adsorbate-free monoclinic HfO$_{2}$($\bar{1}$11), one impact of a neutral 25 eV He atom, normal incidence, impact line 0.80 Å from an O atom 1.2 Å below the top and 1.59 Å from a Hf atom 1.2 Å below the top, slab at 0 K; DFT (r2SCAN) (remark: not checked against measurements; one trajectory, not a mean); lasting energy change of the relaxed slab holding the He and whatever left it, at rest, relative to the untouched slab and the free projectile: 1.12 eV
a-SiO$_{2}$ terminated by OH at an areal density of 4.1 nm⁻², band of the Si-O stretch of OH bonded to Si (mixed with the bend of OH bonded to Si; the highest in wavenumber of 3 such; one mode per cell) at the reacting site after the step O-SiHCl2* + H2O → O-SiHCl(OH)* + HCl (earlier: SiHCl3 binds at O-H and loses Cl as HCl), cell area 1.5 nm²; rev-vdW-DF2 (remark: not checked against measurements; one small patch, and a learned potential made the glass; the product may have lower forms); I$_{IR}$ per cell (E ⊥ surface): 20 km/mol